{"compound": "gallium nitride (GaN)", "system": "pair made of substitutional P on the N site and substitutional Fe on the Ga site (P(N)–Fe(Ga)), charge 0, spin 5/2, about C3v symmetry, nucleus: Ga with 4 N at 1.94 to 1.96 Å, 3.22 Å from the atom with the most spin, mean of 6 alike", "method": "PBEsol on HSE06 geometries", "remark": "the isotropic part lacks core polarization", "A_iso(⁶⁹Ga) [MHz]": 11.7, "dipolar hyperfine coupling T(⁶⁹Ga) (A∥ = A_iso + 2T) [MHz]": 1.16}